Calculations on La2ZnSe in Cmcm with r²SCAN+rVV10 yield a 5d orbital population per La atom (occupied states) of 2.3, a La 5d-band center vs. E<sub>F</sub> (occupied states) of -2.08 eV, a 4f orbital population per La atom (occupied states) of 0.2, a La 4f-band center vs. E<sub>F</sub> (occupied states) of -1.86 eV, a 3d orbital population per Zn atom (occupied states) of 9.9 and a Zn 3d-band center vs. E<sub>F</sub> (occupied states) of -7.13 eV.